Simulation summary

compound & space group & functional & computed direct band gap [eV] \\
\hline
hexagonal BaZnOTe & P6$_{3}$mc, No. 186 & GW (G0W0@HSE06) & 3.579 \\